First-principles data

According to r²SCAN+rVV10, two paired substitutional Sc on Al sites at the 180° domain boundary on the (11-20) plane in wurtzite AlN (armchair inversion domain boundary, charge state 0, defect pair at (0.333, 0.667, 0) and (-0.667, -0.333, 0) in the nonpolar parent cell, wall area 107 Å² per pair) has a shortest bond of Sc (at its best place at the wall) of 2.01 Å, a Bader charge of Sc (at its best place at the wall) of 1.87 e, a shortest bond of Sc (in its preferred domain) of 2.01 Å and a Bader charge of Sc (in its preferred domain) of 1.88 e.